Within hybrid DFT (HSE06), C15H14BrCuN3O2 [P-1, triclinic] is found to have a calculated band gap of 3.38 eV. Within DFT (r2SCAN), BaCaGeO4 [P2_1/m, monoclinic] is found to have a nearest-neighbour Ge–O distance of 1.74 Å, a nearest-neighbour Ca–O distance of 2.34 Å and a nearest-neighbour Ba–O distance of 2.54 Å.